First-principles data

With r2SCAN meta-GGA, we obtain for diffusion of interstitial Ti in ordered ferroelectric HZO (#7) (q = +2, unpaired electrons: 2) (remark: r2SCAN's barrier changed by +0.37 eV from the smaller supercell to the larger, so it may not be converged in the cell's size; If the spin changes on the way, to 0 unpaired electrons, the barrier in r2SCAN could be as low as 2.49 eV; If the spin changes on the way, to 0 unpaired electrons, the barrier in HSE06 could be as low as 2.69 eV) a migration energy (Em) parallel to [1 0 0] of 2.76 eV, an upper-bound estimate of the (0 1 0) in-plane migration energy barrier of 3.00 eV and a migration barrier ΔEm in all three dimensions (upper limit) of 3.30 eV.
With r2SCAN+rVV10 with HSE06 band edges, we obtain for a native Ca interstitial in SrCa2Te3 (#71) (in the growth that favours it most) (remark: further charges may be stable) a defect formation energy ΔHD,q (q = +2, EF = EV) of -0.95 eV, a defect formation energy ΔHD,q (q = +1, EF = EV) of 1.23 eV and a defect formation energy ΔHD,q (q = 0, EF = EV) of 3.52 eV.
With r2SCAN with HSE06 band edges, we obtain for Al vacancy in Ag2Al2SeS3 (C2) an ε(-3/-2) − Ev of 2.01 eV and an Ec − ε(-3/-2) of 0.91 eV.
Calculations on a random alloy of Zn0.75Cr0.25O (P63/mmc) with r2SCAN meta-GGA yield a mean magnitude of ms(Cr) inside atomic spheres of 2.89 μ_B.
Calculations on Si at the B position in Bi(BF4)3 (#176) (in the growth that favours it most) with r2SCAN with HSE06 band edges (remark: further charges may be stable) yield a defect formation energy at mid-gap of -0.18 eV.
With r2SCAN meta-GGA, we obtain for the (11-20) face of Gd3ScO6 (#148) (a half-occupied layer of Gd termination above O, from the bulk band edges) a valence band maximum below the vacuum level of 3.61 eV.
With HSE06 hybrid DFT, we obtain for Sn at the Hf position next to S at the O position in m-hafnium oxide (remark: the host may rearrange around S_O–Sn_Hf(+6); S_O–Sn_Hf(+6) may not be converged; the host may rearrange around S_O(+6); S_O(+6) may not be converged; a level of S_O–Sn_Hf may be missing) a complex binding energy (S(O)⁺⁶ + Sn(Hf)⁰ -> (S(O)–Sn(Hf))⁺⁶, positive = bound) of 0.31 eV.
Calculations on the (101) face of CaCo2P2 (#139) (P termination above Co) with r2SCAN meta-GGA yield a direction-averaged surface stress (tensile positive) of 0.9 N/m.
With HSE06 hybrid DFT, we obtain for the (001) surface of Cu4Ga3AlSe8 (P1) (ending in Cu over Se, Cu, Se, Ga, Se, Ga, Se, Cu, Se, Cu, Se and Al, from the bulk band edges) a valence band maximum below the vacuum level of 5.59 eV.
With r2SCAN+rVV10, we obtain for the (100) face of Ba4GeSiS8 (#26) (S termination above Ba2GeS2, from the bulk band edges) an electron affinity of 3.02 eV.
With r2SCAN meta-GGA, we obtain for the (011) surface of Li4Ce3Ge4 (Immm) (ending in LiCe over Ge) a direction-averaged surface stress (tensile positive) of 0.7 N/m.
Calculations on La3CuSiS7 (#173) with r2SCAN with HSE06 band edges (remark: only lower bounds) yield a p-type doping limit above the VBM of -0.05 eV and a depth of the n-type pinning level below EC of 0.34 eV.
Calculations on Sn on In's site in InAlN2 (Pna21) (in equilibrium with the phases into which the crystal would decompose) with r2SCAN with HSE06 band edges yield a defect formation energy at mid-gap of -0.43 eV.
Calculations on the (110) surface of α-ZnP2O6 (C2/c) (ending in O over ZnO, from the bulk band edges) with r2SCAN meta-GGA yield an electron affinity of 2.51 eV.
With HSE06 hybrid DFT, we obtain for the (211) face of strontium metasilicate (#221) (a half-occupied layer of O termination above SrSiO, from the bulk band edges) an electron affinity of 2.36 eV.
With r2SCAN with HSE06 band edges, we obtain for H in an interstitial position in Cu4SiP8 (#88) an ε(-1/+1) − Ev of 1.27 eV and an Ec − ε(-1/+1) of 0.66 eV.
With r2SCAN with HSE06 band edges, we obtain for F on Te's site in Ag2Ga2TeS3 (C2) (in the growth that favours it most) a defect formation energy at mid-gap of 1.22 eV.
Calculations on the (001) face of BaAu2Sb2 (#11) (a half-occupied layer of Sb termination above Au) with r2SCAN+rVV10 yield a surface energy of 0.86 J m⁻².
Calculations on the (010) face of CeMnSi2 (#63) (Si termination above Ce) with r2SCAN meta-GGA yield an outward displacement of the outermost Si atoms relative to the slab centre of -0.05 angstrom.
With r2SCAN meta-GGA, we obtain for the (111) face of Mg3MnNi2 (#227) (a half-occupied layer of Mn termination above 3 Mg) a magnetic moment within the atomic spheres of the uppermost Mn atoms of 4.01 μ_B and a magnetic moment within the atomic spheres of the uppermost Ni atoms of 0.43 μ_B.
Calculations on Li at the Ga position next to In at the Ga position in monoclinic gallium oxide with PBE0 (remark: the host may rearrange around In_Ga–Li_Ga(+1)) yield a complex binding energy (In(Ga)⁰ + Li(Ga)⁺¹ -> (In(Ga)–Li(Ga))⁺¹, positive = bound) of -0.06 eV.
Calculations on Se on the Ge site in Ag2BeGeSe4 (#82) (in the growth that favours it most) with r2SCAN with HSE06 band edges (remark: further charges may be stable) yield a defect formation energy ΔHD,q (q = 0, EF = EV) of 1.58 eV, a defect formation energy ΔHD,q (q = -1, EF = EV) of 2.85 eV and a defect formation energy ΔHD,q (q = -2, EF = EV) of 4.40 eV.
With r2SCAN+rVV10 with HSE06 band edges, we obtain for N at the S position in PdGeS3 (#12) (site 4i at 0.13 0 0.97) an ε(-1/0) − Ev of 0.94 eV and an Ec − ε(-1/0) of 1.28 eV.
With r2SCAN+rVV10 with HSE06 band edges, we obtain for Te at the I position in thulium oxyiodide (#129) an emission bandwidth at 300 K for electron capture by a center of charge 0 of 0.46 eV.